Relaxed structures from a DFT study of interstitial Si at the perfect 60° dislocation in Si (Fd-3m)

They can include metastable forms and reference structures, such as a clean host or a free molecule. Learned potentials proposed many of the starting structures, and made any amorphous part.

The defect in the dipole's cell (Si577), relaxed in r2SCAN:
577
Lattice="18.2425 -18.9558 -1.0481 21.6862 18.9558 0.6063 0 0 15.3992" pbc="T T T"
Si 23.82 -0.405 -0.176
Si 17.606 -2.758 -0.063
Si 29.998 -2.025 -0.085
Si 25.96 0.455 -0.148
Si 19.832 -16.201 0.01
Si 22.113 -15.411 0.022
Si 20.028 -6.721 0.049
Si 22.234 -5.928 0.047
Si 15.461 -3.596 0.006
Si 22.049 -3.564 -0.035
Si 28.423 -3.619 0.015
Si 24.244 -2.751 -0.03
Si 15.551 -15.369 0.065
Si 15.664 -13.035 0.133
Si 22.262 -13.047 0.071
Si 24.53 -12.296 0.112
Si 17.863 -12.227 0.087
Si 17.888 -9.875 0.105
Si 24.551 -9.914 0.107
Si 20.095 -9.081 0.081
Si 13.489 -6.835 0.142
Si 26.746 -6.743 0.116
Si 15.628 -5.949 0.085
Si 11.293 -3.183 0.14
Si 13.531 -9.153 0.172
Si 26.797 -9.137 0.166
Si 28.986 -5.925 0.192
Si 11.333 -9.887 0.337
Si 10.894 -0.934 0.33
Si 9.122 -6.149 0.476
Si 32.171 -2.371 0.475
Si 38.826 -0.418 0.518
Si 32.548 -0.07 0.508
Si 6.91 -6.798 0.595
Si 9.14 -3.862 0.584
Si 34.752 0.551 0.552
Si 35.03 2.857 0.729
Si 4.998 -2.747 0.753
Si 30.801 3.835 0.909
Si 33.021 6.762 0.876
Si 5.446 -0.412 0.968
Si 7.717 0.312 1.036
Si 1.17 0.413 0.974
Si 30.804 6.122 0.994
Si 8.405 2.621 1.133
Si 28.596 9.85 1.125
Si 28.683 3.014 1.215
Si 10.843 3.294 1.342
Si 10.84 5.748 1.296
Si 26.472 6.738 1.264
Si 13.083 9.069 1.317
Si 26.413 9.074 1.272
Si 24.307 13.06 1.343
Si 29.147 0.739 1.367
Si 17.675 5.919 1.433
Si 24.303 5.927 1.383
Si 13.092 6.641 1.361
Si 19.888 6.712 1.428
Si 19.837 9.076 1.401
Si 15.34 9.872 1.38
Si 22.05 9.875 1.371
Si 22.1 12.235 1.395
Si 15.396 12.269 1.383
Si 17.673 13.031 1.42
Si 24.469 15.413 1.417
Si 15.619 2.731 1.495
Si 22.312 2.746 1.532
Si 17.827 3.553 1.513
Si 24.465 3.578 1.464
Si 17.865 15.399 1.477
Si 20.147 16.196 1.48
Si 13.97 -0.454 1.675
Si 20.523 -0.409 1.728
Si 16.107 0.393 1.663
Si 22.701 0.402 1.735
Si 27.149 -0.314 1.825
Si 18.725 -3.567 1.881
Si 14.364 -2.805 1.925
Si 20.902 -2.759 1.871
Si 16.548 -16.22 1.976
Si 18.779 -15.394 1.951
Si 18.933 -13.034 2.005
Si 21.168 -12.241 1.999
Si 21.203 -9.875 2.008
Si 16.79 -9.092 2.037
Si 23.437 -9.094 2.025
Si 16.724 -6.741 2.012
Si 23.381 -6.716 1.988
Si 18.905 -5.926 1.968
Si 25.611 -5.912 2.028
Si 12.357 -3.91 2.044
Si 25.412 -3.533 1.964
Si 27.622 -2.651 2.04
Si 14.585 -12.249 2.07
Si 14.607 -9.916 2.096
Si 27.962 -9.925 2.113
Si 12.427 -6.192 2.12
Si 30.214 -6.619 2.152
Si 32.52 -5.867 2.249
Si 10.23 -9.168 2.299
Si 10.222 -6.868 2.362
Si 32.796 -3.492 2.414
Si 35.103 -2.744 2.407
Si 31.316 0.718 2.362
Si 5.864 -5.971 2.542
Si 8.123 -2.953 2.543
Si 35.595 -0.403 2.482
Si 37.844 0.393 2.483
Si 5.94 -3.644 2.644
Si 33.988 3.641 2.686
Si 10.846 -0.899 2.774
Si 31.781 2.972 2.786
Si 34.064 5.965 2.779
Si 2.21 -0.397 2.901
Si 4.494 0.405 2.938
Si 8.569 -0.671 2.956
Si 4.962 2.742 2.996
Si 29.715 6.82 2.965
Si 29.691 9.123 3.027
Si 7.306 3.464 3.062
Si 7.418 5.854 3.095
Si 27.566 5.982 3.187
Si 9.707 6.598 3.2
Si 11.957 9.902 3.226
Si 25.322 9.901 3.192
Si 25.351 12.235 3.243
Si 12.148 2.629 3.322
Si 27.677 3.64 3.264
Si 14.284 5.884 3.307
Si 16.518 6.7 3.345
Si 23.196 6.724 3.306
Si 16.48 9.081 3.314
Si 23.14 9.077 3.286
Si 18.721 9.865 3.326
Si 18.777 12.234 3.342
Si 21.02 13.031 3.331
Si 25.559 2.786 3.408
Si 14.393 3.501 3.384
Si 21.175 3.558 3.438
Si 21.009 5.917 3.356
Si 21.21 15.391 3.396
Si 23.451 16.222 3.37
Si 12.685 0.31 3.503
Si 18.989 2.755 3.46
Si 17.212 -0.417 3.631
Si 19.375 0.407 3.626
Si 23.884 -0.397 3.697
Si 26.048 0.474 3.731
Si 22.048 -3.562 3.825
Si 17.614 -2.762 3.797
Si 19.843 -16.192 3.867
Si 15.491 -15.421 3.91
Si 22.119 -15.393 3.875
Si 22.275 -13.027 3.922
Si 17.844 -12.248 3.938
Si 20.089 -9.087 3.932
Si 20.027 -6.723 3.899
Si 15.629 -5.952 3.942
Si 22.235 -5.927 3.901
Si 15.471 -3.598 3.852
Si 11.215 -3 3.851
Si 24.248 -2.747 3.859
Si 15.637 -13.068 3.976
Si 24.546 -12.266 3.961
Si 17.88 -9.889 3.956
Si 24.583 -9.875 3.958
Si 26.839 -9.077 4.019
Si 13.503 -6.869 4.048
Si 26.819 -6.654 3.972
Si 29.073 -5.764 4.042
Si 29.067 -3.322 3.96
Si 13.539 -9.178 4.054
Si 11.333 -9.897 4.195
Si 31.531 -2.624 4.221
Si 9.131 -6.1 4.313
Si 32.161 -0.306 4.278
Si 6.918 -6.762 4.438
Si 9.132 -3.801 4.407
Si 38.859 -0.424 4.394
Si 34.48 0.423 4.364
Si 5.023 -2.75 4.618
Si 34.952 2.754 4.575
Si 33.017 6.753 4.738
Si 1.175 0.421 4.831
Si 30.811 3.799 4.78
Si 5.548 -0.425 4.859
Si 30.803 6.095 4.858
Si 7.889 0.289 4.974
Si 8.439 2.626 4.995
Si 28.597 9.886 4.973
Si 26.438 6.82 5.08
Si 26.399 9.138 5.097
Si 10.859 3.302 5.202
Si 10.847 5.751 5.153
Si 24.298 5.938 5.227
Si 13.097 6.641 5.214
Si 13.086 9.066 5.172
Si 15.343 9.871 5.232
Si 22.05 9.877 5.219
Si 22.101 12.237 5.246
Si 15.391 12.265 5.237
Si 24.313 13.055 5.193
Si 15.608 2.733 5.342
Si 28.724 2.959 5.261
Si 24.449 3.586 5.319
Si 17.671 5.918 5.284
Si 19.886 6.71 5.277
Si 19.836 9.076 5.251
Si 17.675 13.024 5.274
Si 24.484 15.411 5.277
Si 20.174 16.191 5.349
Si 22.298 2.756 5.377
Si 17.822 3.55 5.363
Si 17.909 15.386 5.363
Si 13.837 -0.496 5.497
Si 16.002 0.385 5.498
Si 20.531 -0.408 5.565
Si 22.693 0.413 5.564
Si 18.729 -3.57 5.737
Si 20.905 -2.757 5.727
Si 27.242 -0.316 5.705
Si 16.527 -16.225 5.82
Si 18.767 -15.399 5.8
Si 21.168 -12.239 5.85
Si 23.399 -6.704 5.836
Si 18.911 -5.928 5.819
Si 12.28 -3.737 5.806
Si 25.519 -3.507 5.788
Si 14.36 -2.806 5.761
Si 27.774 -2.637 5.848
Si 18.929 -13.038 5.855
Si 14.595 -12.27 5.924
Si 21.209 -9.871 5.858
Si 16.792 -9.093 5.888
Si 23.447 -9.084 5.874
Si 16.731 -6.739 5.863
Si 12.378 -6.061 5.936
Si 25.634 -5.889 5.876
Si 14.623 -9.946 5.955
Si 27.97 -9.912 5.964
Si 30.223 -6.605 5.995
Si 10.234 -9.141 6.142
Si 32.515 -5.862 6.107
Si 10.214 -6.839 6.202
Si 32.648 -3.473 6.159
Si 35.007 -2.746 6.208
Si 35.508 -0.414 6.283
Si 37.789 0.391 6.305
Si 31.392 0.664 6.253
Si 5.882 -5.96 6.4
Si 8.19 -2.95 6.416
Si 29.107 0.882 6.398
Si 5.989 -3.631 6.508
Si 34.009 3.633 6.539
Si 31.822 2.95 6.642
Si 34.075 5.958 6.631
Si 2.198 -0.4 6.74
Si 4.46 0.416 6.752
Si 4.965 2.749 6.839
Si 29.706 6.854 6.805
Si 8.777 -0.727 6.913
Si 7.308 3.482 6.902
Si 7.421 5.869 6.94
Si 29.696 9.152 6.868
Si 27.503 6.164 7.019
Si 9.709 6.61 7.048
Si 27.579 3.881 7.067
Si 23.141 9.084 7.136
Si 11.959 9.914 7.076
Si 25.326 9.907 7.051
Si 25.363 12.242 7.097
Si 12.153 2.599 7.182
Si 25.559 2.8 7.247
Si 14.392 3.491 7.239
Si 14.282 5.877 7.161
Si 21.012 5.92 7.206
Si 16.516 6.698 7.198
Si 23.197 6.731 7.155
Si 16.478 9.08 7.168
Si 18.72 9.86 7.179
Si 18.772 12.228 7.198
Si 21.016 13.025 7.185
Si 23.447 16.216 7.222
Si 18.989 2.758 7.309
Si 21.175 3.561 7.292
Si 21.214 15.383 7.261
Si 17.208 -0.41 7.447
Si 12.751 0.285 7.427
Si 23.817 -0.393 7.525
Si 19.383 0.41 7.46
Si 25.958 0.454 7.532
Si 17.591 -2.755 7.632
Si 19.837 -16.2 7.713
Si 22.12 -15.401 7.724
Si 20.033 -6.72 7.748
Si 22.243 -5.921 7.746
Si 15.45 -3.594 7.703
Si 22.083 -3.556 7.66
Si 24.294 -2.733 7.676
Si 15.492 -15.427 7.768
Si 15.638 -13.076 7.834
Si 22.277 -13.032 7.772
Si 24.549 -12.268 7.812
Si 17.843 -12.247 7.788
Si 17.883 -9.888 7.806
Si 24.588 -9.872 7.809
Si 20.092 -9.083 7.781
Si 13.488 -6.831 7.841
Si 26.831 -6.642 7.822
Si 15.626 -5.946 7.784
Si 29.083 -3.295 7.844
Si 11.295 -3.178 7.84
Si 13.532 -9.147 7.871
Si 26.843 -9.069 7.868
Si 29.085 -5.748 7.893
Si 11.334 -9.876 8.037
Si 10.896 -0.93 8.031
Si 31.535 -2.617 8.079
Si 9.123 -6.139 8.178
Si 38.82 -0.422 8.229
Si 32.239 -0.311 8.178
Si 34.519 0.406 8.233
Si 6.91 -6.783 8.297
Si 9.141 -3.854 8.285
Si 34.96 2.742 8.43
Si 5.009 -2.75 8.454
Si 30.795 3.85 8.592
Si 33.022 6.776 8.574
Si 5.455 -0.414 8.669
Si 7.724 0.311 8.736
Si 1.17 0.411 8.681
Si 30.807 6.136 8.691
Si 8.41 2.622 8.833
Si 28.592 9.87 8.83
Si 29.054 0.937 8.852
Si 28.627 3.189 8.988
Si 10.846 3.296 9.042
Si 10.843 5.749 8.997
Si 26.424 6.841 8.981
Si 13.084 9.071 9.021
Si 26.388 9.149 8.975
Si 24.311 13.051 9.044
Si 17.675 5.923 9.136
Si 24.291 5.942 9.079
Si 13.094 6.644 9.062
Si 19.889 6.712 9.129
Si 19.838 9.075 9.103
Si 15.34 9.876 9.085
Si 22.052 9.873 9.073
Si 22.101 12.231 9.097
Si 15.384 12.273 9.094
Si 17.664 13.029 9.125
Si 24.484 15.404 9.119
Si 15.62 2.733 9.196
Si 22.304 2.757 9.231
Si 17.827 3.557 9.215
Si 24.454 3.591 9.166
Si 17.835 15.398 9.185
Si 20.13 16.192 9.187
Si 13.97 -0.451 9.376
Si 20.534 -0.4 9.429
Si 16.107 0.396 9.365
Si 22.716 0.419 9.443
Si 20.886 -2.754 9.541
Si 27.198 -0.27 9.477
Si 18.767 -15.397 9.647
Si 18.714 -3.565 9.564
Si 25.514 -3.489 9.633
Si 14.363 -2.802 9.626
Si 16.53 -16.23 9.673
Si 18.931 -13.036 9.701
Si 21.168 -12.236 9.696
Si 21.211 -9.869 9.704
Si 16.785 -9.095 9.734
Si 23.448 -9.078 9.721
Si 16.721 -6.743 9.708
Si 23.402 -6.697 9.682
Si 18.901 -5.925 9.661
Si 25.634 -5.876 9.718
Si 12.356 -3.906 9.745
Si 27.76 -2.593 9.702
Si 14.575 -12.257 9.764
Si 14.603 -9.922 9.792
Si 27.969 -9.917 9.812
Si 30.215 -6.606 9.848
Si 12.429 -6.187 9.82
Si 10.233 -9.155 9.999
Si 32.504 -5.856 9.969
Si 32.615 -3.465 10.033
Si 31.171 0.737 9.986
Si 10.226 -6.857 10.063
Si 34.985 -2.745 10.071
Si 5.865 -5.969 10.249
Si 8.128 -2.952 10.247
Si 35.51 -0.417 10.158
Si 37.785 0.388 10.166
Si 5.946 -3.643 10.349
Si 33.961 3.626 10.364
Si 10.849 -0.898 10.476
Si 31.757 2.959 10.465
Si 34.056 5.952 10.468
Si 2.22 -0.403 10.598
Si 4.501 0.404 10.635
Si 8.573 -0.671 10.658
Si 4.968 2.743 10.694
Si 29.713 6.843 10.66
Si 29.697 9.14 10.725
Si 7.309 3.466 10.759
Si 7.423 5.858 10.792
Si 27.531 6.101 10.879
Si 9.709 6.603 10.897
Si 11.955 9.913 10.927
Si 25.317 9.914 10.921
Si 12.151 2.629 11.022
Si 27.66 3.807 11.009
Si 14.286 5.884 11.007
Si 16.518 6.704 11.05
Si 23.195 6.724 11.013
Si 16.478 9.087 11.02
Si 23.139 9.077 10.991
Si 18.721 9.864 11.029
Si 18.773 12.233 11.044
Si 25.35 12.243 10.958
Si 21.019 13.027 11.033
Si 25.584 2.836 11.096
Si 14.395 3.501 11.085
Si 21.174 3.56 11.142
Si 21.009 5.919 11.06
Si 21.217 15.387 11.087
Si 23.459 16.215 11.066
Si 12.687 0.31 11.204
Si 18.99 2.756 11.16
Si 17.215 -0.418 11.331
Si 19.379 0.408 11.325
Si 23.947 -0.359 11.392
Si 26.14 0.531 11.416
Si 15.472 -3.6 11.549
Si 22.024 -3.552 11.476
Si 17.615 -2.763 11.49
Si 24.208 -2.728 11.47
Si 19.841 -16.194 11.556
Si 15.475 -15.422 11.604
Si 22.118 -15.394 11.568
Si 22.274 -13.029 11.617
Si 17.84 -12.249 11.633
Si 20.087 -9.086 11.625
Si 20.026 -6.721 11.59
Si 15.626 -5.956 11.639
Si 22.232 -5.92 11.585
Si 11.218 -2.999 11.556
Si 15.63 -13.069 11.67
Si 24.545 -12.268 11.656
Si 17.878 -9.889 11.651
Si 24.58 -9.877 11.654
Si 13.529 -9.188 11.749
Si 26.835 -9.079 11.714
Si 13.5 -6.877 11.746
Si 26.81 -6.656 11.666
Si 29.057 -5.756 11.739
Si 29 -3.31 11.713
Si 11.323 -9.918 11.888
Si 9.132 -6.099 12.017
Si 31.471 -2.586 11.953
Si 32.053 -0.249 11.952
Si 34.416 0.434 12.047
Si 6.921 -6.764 12.142
Si 9.135 -3.8 12.112
Si 38.847 -0.423 12.061
Si 5.024 -2.751 12.32
Si 34.929 2.758 12.26
Si 30.687 3.736 12.433
Si 32.992 6.727 12.423
Si 1.167 0.42 12.512
Si 30.78 6.041 12.535
Si 5.55 -0.426 12.559
Si 7.89 0.289 12.675
Si 8.44 2.626 12.693
Si 28.666 2.657 12.746
Si 28.599 9.884 12.678
Si 10.848 5.751 12.85
Si 26.445 6.823 12.823
Si 26.402 9.139 12.826
Si 10.859 3.301 12.9
Si 24.304 5.936 12.932
Si 13.097 6.642 12.912
Si 13.085 9.067 12.868
Si 15.338 9.882 12.939
Si 22.051 9.874 12.925
Si 22.102 12.235 12.948
Si 24.314 13.054 12.906
Si 15.609 2.73 13.043
Si 24.455 3.582 13.019
Si 17.672 5.915 12.986
Si 19.887 6.709 12.982
Si 19.837 9.074 12.953
Si 15.38 12.284 12.951
Si 17.668 13.029 12.974
Si 17.884 15.393 13.004
Si 24.485 15.409 12.98
Si 20.159 16.192 13.019
Si 22.304 2.758 13.08
Si 17.823 3.547 13.065
Si 13.838 -0.5 13.197
Si 16.003 0.381 13.198
Si 20.547 -0.406 13.258
Si 22.714 0.417 13.255
Si 18.734 -3.568 13.429
Si 25.308 -3.562 13.403
Si 20.91 -2.756 13.409
Si 27.462 -2.69 13.448
Si 27.253 -0.29 13.432
Si 16.533 -16.215 13.508
Si 18.771 -15.398 13.49
Si 18.926 -13.039 13.548
Si 21.162 -12.248 13.545
Si 23.364 -6.732 13.527
Si 18.914 -5.926 13.514
Si 12.284 -3.744 13.508
Si 14.366 -2.81 13.462
Si 14.596 -12.265 13.619
Si 21.195 -9.883 13.552
Si 16.794 -9.09 13.584
Si 23.427 -9.107 13.569
Si 16.733 -6.738 13.559
Si 12.376 -6.07 13.636
Si 25.585 -5.928 13.556
Si 14.623 -9.942 13.651
Si 27.963 -9.92 13.659
Si 30.208 -6.61 13.684
Si 10.229 -9.16 13.838
Si 32.503 -5.83 13.829
Si 32.739 -3.426 13.819
Si 10.212 -6.855 13.901
Si 35.076 -2.721 13.88
Si 35.531 -0.379 13.948
Si 37.808 0.4 13.98
Si 31.471 0.75 13.997
Si 5.882 -5.963 14.103
Si 8.187 -2.951 14.119
Si 5.986 -3.633 14.211
Si 33.996 3.647 14.226
Si 31.782 3.029 14.314
Si 34.073 5.967 14.319
Si 2.189 -0.396 14.428
Si 4.454 0.416 14.445
Si 29.335 0.054 14.485
Si 4.961 2.747 14.535
Si 29.707 6.815 14.49
Si 8.774 -0.728 14.615
Si 7.306 3.479 14.599
Si 27.672 3.684 14.638
Si 7.417 5.864 14.637
Si 29.693 9.12 14.565
Si 27.546 6.005 14.698
Si 9.707 6.605 14.744
Si 23.145 9.078 14.84
Si 11.957 9.909 14.771
Si 25.332 9.896 14.775
Si 25.366 12.235 14.811
Si 12.152 2.597 14.881
Si 25.577 2.793 14.948
Si 14.391 3.489 14.938
Si 14.281 5.876 14.859
Si 21.015 5.917 14.91
Si 16.515 6.695 14.897
Si 23.203 6.725 14.861
Si 16.478 9.077 14.864
Si 18.718 9.862 14.877
Si 18.774 12.231 14.891
Si 21.015 13.027 14.881
Si 21.201 15.387 14.94
Si 23.436 16.222 14.913
Si 18.993 2.753 15.01
Si 21.179 3.557 14.994
Si 17.212 -0.414 15.145
Si 12.75 0.282 15.126
Si 19.387 0.405 15.153
